Crystal & Space group & Theory & Remark & Result \\
\hline
IrSb & P63/mmc & r2SCAN+rVV10 & - & bulk modulus 185 GPa \\
1L-In2Se3-tet/1L-MgAl$_2$Se$_4$ & - & r2SCAN+rVV10 & - & interlayer binding energy 11.5 meV Å⁻²; interlayer spacing 3.57 angstrom; interface dipole (ID) 0.0391 eV \\
monoclinic La$_2$Si$_2$O$_7$ (011) on top of scheelite-type CaZnF$_4$ (001) & - & r2SCAN+rVV10 & - & interfacial work of separation 1.28 J/m²; closest atomic contact across the interface 2.26 angstrom; dipole-induced potential shift at the interface -3.02 eV \\
Ga on amorphous Al2O3 & - & r²SCAN & a learned potential made the glass; this method failed a lab check: effective work function on HfO₂ & metal gate effective work function 3.98 eV \\
I4/mmm SrO2(001) on R-3c AlF3(01-12) & - & r2SCAN+rVV10 & - & interfacial work of separation 0.374 J/m²; closest atomic contact across the interface 2.53 angstrom; dipole-induced potential shift at the interface 0.0172 eV \\
chalcopyrite CuAlTe$_2$ (110) on top of antifluorite Na$_2$Te (110), lattice match 2 & - & r2SCAN+rVV10 & - & interfacial work of separation 0.406 J/m²; closest atomic contact across the interface 2.61 angstrom; dipole-induced potential shift at the interface 1.04 eV \\
P42/mnm TaO2(100) on P42/nmc HfO2(100) & - & r2SCAN+rVV10 & - & closest atomic contact across the interface 1.87 angstrom; dipole-induced potential shift at the interface 2.70 eV \\
1L-Cu$_2$WS$_4$/1L-BiITe & - & r2SCAN+rVV10 with HSE06 band edges & this method failed a lab check: barrier for holes & valence-band edge of the bottom layer above that of the top layer 0.535 eV \\
tetragonal MgF$_2$ (110) on top of trigonal SiO$_2$ (10$\bar{1}$0), lattice match 2 & - & r2SCAN+rVV10 & - & closest atomic contact across the interface 1.66 angstrom \\
tetragonal PtLa$_8$Ge$_5$ & #82 & r²SCAN & - & average volume per atom 29.2 Å3/atom \\
Sr on AlGaAs2(001) & - & r²SCAN & - & interface energy -2.26 J/m² \\
hexagonal Zr (0001) on top of cubic Ge (100) & - & r2SCAN+rVV10 & this method failed a lab check: work of separation & interfacial work of separation 3.07 J/m² \\
scheelite-type SrZnF$_4$ (001) on top of cubic ZnS (100) & - & r2SCAN+rVV10 & - & interfacial work of separation 0.974 J/m²; closest atomic contact across the interface 2.09 angstrom; dipole-induced potential shift at the interface -0.939 eV \\
monolayer GaTe on Pb(111) & - & r2SCAN+rVV10 with HSE06 band edges & this method failed a lab check: a barrier's change between two contacts, against spectra & Schottky barrier to the conduction band 0.430 eV; Schottky barrier to the valence band 1.69 eV \\
cubic SrSe (100) on top of cubic ZnTe (110) & - & r2SCAN+rVV10 with HSE06 band edges & - & valence-band edge of the film above that of the substrate -0.520 eV; conduction-band edge of the film above that of the substrate 0.386 eV \\
orthorhombic BiVO$_4$ (010) on top of HfO$_2$ (010) [Pbca] & - & r2SCAN+rVV10 with HSE06 band edges & - & valence-band edge of the film above that of the substrate 0.393 eV; conduction-band edge of the film above that of the substrate -2.07 eV \\
orthorhombic Gd$_3$GaO$_6$ (110) on top of trigonal SiO$_2$ (10$\bar{1}$0) & - & r2SCAN+rVV10 & - & closest atomic contact across the interface 1.61 angstrom \\
rhombohedral Pt$_3$Te$_4$ (0001) on top of orthorhombic La$_4$O$_4$Se$_3$ (100) & - & r2SCAN+rVV10 & this method failed a lab check: work of separation & interfacial work of separation 0.372 J/m² \\
face-centered cubic Au (111) on top of hexagonal WC (11$\bar{2}$0) & - & r2SCAN+rVV10 & - & interfacial work of separation 3.08 J/m²; closest atomic contact across the interface 2.14 angstrom; Φ(film) − Φ(substrate) 0.461 eV \\
cubic ScPd$_3$ (110) deposited on orthorhombic PrScO$_3$ (100) & - & r2SCAN+rVV10 with HSE06 band edges & this method failed a lab check: a barrier's change between two metals on one substrate; 4f levels left out & Schottky barrier to the conduction band 2.47 eV; Schottky barrier to the valence band 3.60 eV \\
monoclinic AgInSe$_2$O$_8$ & #12 & r²SCAN & - & W$_{adh}$ with Ag(111) (DFT, r²SCAN) 0.62 J/m²; interfacial energy with Ag(111) (r2SCAN) 0.63 J/m²; W$_{ad}$/W$_{coh}$ with Ag(111) (r2SCAN) 0.34 \\
vacancy-ordered double perovskite Cs$_2$ZrCl$_6$ (111) on top of hexagonal ZnS (10$\bar{1}$0) [4H polytype] & - & r2SCAN+rVV10 with HSE06 band edges & - & valence-band edge of the film above that of the substrate -2.44 eV; conduction-band edge of the film above that of the substrate -0.958 eV \\
face-centered cubic Pb (110) on top of pyrochlore-type La$_2$Zr$_2$O$_7$ (110) & - & r2SCAN+rVV10 & this method failed a lab check: work of separation & interfacial work of separation 0.413 J/m² \\
rhombohedral B$_{13}$C$_2$ (0001) on top of tetragonal BaTiO$_3$ (100) & - & r2SCAN+rVV10 & - & closest atomic contact across the interface 1.37 angstrom; dipole-induced potential shift at the interface 1.17 eV \\